First-principles data

crystal & symmetry & theory & remark & magnetic moment [Bohr magnetons per atom] \\
\hline
Sr₂AsCl & Pnma & r²SCAN & - & 0.0 \\
KCuTe & P4/nmm & r²SCAN & - & 0.0 \\
vanadium oxydifluoride & Cc & r2SCAN+U+rVV10 & - & 0.0 \\
Ba2IrTaS6 & P-3m1 & r2SCAN+rVV10 & - & 0.0 \\
AuIn₂AsTe₂ & C222 & r2SCAN+rVV10 & - & 0.0 \\
Cs₂CaBr₄ & I4/mmm & r²SCAN & - & 0.0 \\
Ba₂GaAl₃Si₄ & P-4m2 & r²SCAN & - & 0.0 \\
K₂LiCoH₆ & P-3m1 & GGA-PBE & - & 0.0 \\
CsPbBiF₆ & C2/m & r²SCAN & - & 0.0 \\
Cu2GeS3 & Cmc21 & r²SCAN & - & 0.0 \\
Ag₃NbS₄ & I-42m & vdW-DF-cx & - & 0.0 \\
TmRhSn & P-62m & GGA-PBE & 4f moments left out & 0.0 \\
Cd₃GaSb₃ & P-1 & r2SCAN+rVV10 & - & 0.0 \\
K₆MnTe₄ & P6₃mc & r2SCAN+rVV10 & - & 0.0 \\
K2RuF6 & P-3m1 & r2SCAN+rVV10 & - & 0.0 \\
LaSnP₂ & P4/nmm & GGA-PBE & - & 0.0 \\
LuCu₃S₃ & R-3 & HSE & - & 0.0 \\
MgAgAs-type LuNiSb & - & r²SCAN & - & 0.0 \\
SrZn₅P₄ & I-4m2 & LAK & - & 0.0 \\
Mg₃Fe₂O₅ & Cm & r2SCAN+U & the magnetic order is undecided & 0.1 \\
lithium vanadyl phosphate & Cmme & r²SCAN & - & 0.0 \\
pyrite-type MgSe₂ & - & GGA-PBE & - & 0.0 \\
Li5NBr2 & P4/mmm & GGA-PBE & - & 0.0 \\
CaAl₂C₂ & P-3m1 & HSE & - & 0.0 \\
GaHf4Se4S4 & F-43m & GGA-PBE & - & 0.0 \\
Mg₂HgF₆ & P-31m & GGA-PBEsol & - & 0.0 \\
LiTl₂AuF₆ & I4/mmm & HSE & - & 0.0 \\
MoBeB & Cmcm & r²SCAN & - & 0.0 \\
CdTl₂C₆Se₂ & P6₃mc & r2SCAN+rVV10 & - & 0.0 \\
Mn₅FeAl₂ & P-4m2 & r2SCAN+rVV10 & - & 0.2 \\
NaMnVO4 & Cmcm & r2SCAN+U & - & 0.0 \\
Cs₂CrVF₆ & I4/mmm & r2SCAN+U & - & 0.0 \\